First-principles data

Task: estimate the r²SCAN+SOC result for tetragonal AsNpTe (P4/nmm) (+3% uniaxial strain parallel to [001]).
Answer: magnetization M 1.15 Bohr magnetons per atom